DFT results

- intermetallic RhCo (space group P-3m1), uniaxially strained by +0.5% along [11-20]: GGA-PBE magnetic moment 0.0 μB/atom
- Mn2OS (space group R-3m), magnetic moments reversed on every other (10-10) plane: DFT-LDA magnetic moment 0.0 μB/atom
- Ge2WCrTe6, 2D sheet, in-plane strain: +4.8%, biaxial: GGA-PBEsol (remark: doubtful) magnetic moment 0.6 μB/atom
- thallium nickel aluminum fluoride (TlNiAlF6) (space group P-31c): r²SCAN magnetic moment 0.2 μB/atom
- CoRh2O4 (space group Fd-3m), -2% biaxial strain in the (001) plane: mBJ magnetic moment 0.0 μB/atom
- CdMnSeTe (space group Cm), +0.75% uniaxial strain along [100]: DFT-LDA magnetic moment 0.0 μB/atom
- barium manganese oxide (Ba3Mn2O8) (space group R-3m), uniaxially strained by +1.5% along [0001]: r²SCAN+rVV10 magnetic moment 0.3 μB/atom
- RbScCuN2 (space group P-4m2), +5.4% shear strain between [100] and [001]: GGA-PBE magnetic moment 0.1 μB/atom